Calculated properties

At the WC level, Ga3Te2S [P3m1] (P3m1 order with 33% unlike pairs) (remark: doubtful: it includes the strain energy of another functional's geometry) shows an energy relative to the P-3m1 order with 33% unlike pairs of 0.072 meV/atom.
According to GGA-PBEsol, BaCa2F6 [P-3m1] (P-3m1 order with 17% unlike pairs) has an energy relative to the P-3m1 order with 33% unlike pairs of -3.909 meV/atom.